orthorhombic Ba$_3$GaSb$_3$ [Pnma, #62], (100) slab, terminated by 3 Ba (out of Ba$_3$Sb$_3$), with 3 Sb (out of Ba$_3$Sb$_3$), 2 Ga, Ba$_3$Sb$_3$, Ba$_3$Sb$_3$, 2 Ga, Ba$_3$Sb$_3$, Ba$_3$Sb$_3$ and 2 Ga beneath, from the bulk band edges; hybrid DFT (HSE06); CBM depth below vacuum 2.42 eV
orthorhombic BaZn$_2$Si$_2$O$_7$ [Cmcm, #63], (111) slab, Ba-terminated, with 2 O beneath, from the bulk band edges; hybrid DFT (HSE06); CBM depth below vacuum 1.35 eV
triclinic Nd$_2$(C$_2$O$_4$)$_3$·6H$_2$O [P$\bar{1}$, #2], (01$\bar{1}$) slab, terminated by a half-occupied layer of C$_2$H$_4$, with O beneath, from the bulk band edges; hybrid DFT (HSE06) (remark: 4f levels left out); CBM depth below vacuum 1.82 eV
triclinic LaCuW$_2$O$_8$ [P$\bar{1}$, #2], (010) slab, O-terminated, with O beneath, from the bulk band edges; hybrid DFT (HSE06); CBM depth below vacuum 3.65 eV